First-principles data

- NaSrVO4 (space group P21/c): DFT-r2SCAN electrons per atom (filled shells, V 3d) 3.0, band centre from the valence band top (filled shells, V 3d) -2.79 eV, electrons per atom (filled shells, O 2p) 5.0, band centre from the valence band top (filled shells, O 2p) -1.69 eV
- Zr4O (space group R-3): DFT-r2SCAN bulk modulus 127 GPa
- Tl(NH3)2Br (space group C2/c): r2SCAN+rVV10 electron effective mass 0.84 electron masses
- Sr2MgIr4Sb3 (space group P-4m2): DFT-r2SCAN field gradient Vzz (Sr) 2.66 ×10²¹ V/m², field gradient's asymmetry (Sr) 0.22, quadrupole coupling size (Sr) 19.6 MHz, highest NQR line (Sr) 3.26 MHz, field gradient Vzz (Mg) 0.25 ×10²¹ V/m², field gradient's asymmetry (Mg) 0.00
- Hg3Se2Br2 (space group C2/m): r2SCAN+rVV10 shifted to the HSE06 gap refractive index at long wavelengths 2.47, electronic permittivity 6.08, refractive index at 589 nm 2.65, birefringence at long wavelengths 0.011, birefringence at 589 nm 0.029, onset of direct absorption at 1 per μm 2.80 eV
- Na2PaS3 (space group C2/m): DFT-HSE06 theoretical band gap 2.23 eV
- Y3SeS2 (space group P-3m1): DFT-r2SCAN mean Bader charge (Y) 1.71 e, mean Bader charge (Se) -1.61 e, mean Bader charge (S) -1.76 e
- Sr2MgNpS5 (space group Cmc21): DFT-r2SCAN distance to the next valence band of its spin 0.00 eV
- Li2ZnGeS4 (space group Pc): DFT-r2SCAN electron effective mass 1.10 electron masses
- RbCeON (space group R3m): r2SCAN shifted to the HSE06 gap onset of direct absorption at 1 per μm 3.21 eV, theoretical onset above band gap 0.04 eV, onset of direct absorption at 10 per μm 3.25 eV, direct absorption at 589 nm 0.00 per μm, efficiency of an ideal solar cell 0.5 μm thick by direct absorption 2.7 %
- Pd4PtSn (space group Cmmm): DFT-r2SCAN electrons per atom (filled shells, Pd 4d) 9.3, band centre from the Fermi level (filled shells, Pd 4d) -2.66 eV, electrons per atom (filled shells, Pt 5d) 9.1, band centre from the Fermi level (filled shells, Pt 5d) -3.03 eV, electrons per atom (filled shells, Sn 5s) 1.3, band centre from the Fermi level (filled shells, Sn 5s) -8.25 eV
- Sr2Co(CO3)F5 (space group P21/c): r2SCAN+U magnetic moment 0.00 μB per atom
- TlSnVBr6 (space group P312): DFT-HSE06 sizes of the largest moments within atomic spheres (V) 2.44 μB, sizes of the largest moments within atomic spheres (Sn) 0.18 μB
- C15H12N4 (space group P-1): r2SCAN+rVV10 nearest neighbours (C–H) 1.09 Å, nearest neighbours (C–N) 1.16 Å, nearest neighbours (C–C) 1.39 Å
- Ba3TiSb3 (space group Cmce): r2SCAN+rVV10 sizes of spin moments (with spin-orbit coupling, Ti) 0.35 μB
- CsK2OsO4 (space group I-4m2): DFT-r2SCAN energy above hull 35 meV/atom, cohesive energy 4.23 eV/atom, density 4.85 g/cm³, formation energy with spin-orbit coupling -1.496 eV/atom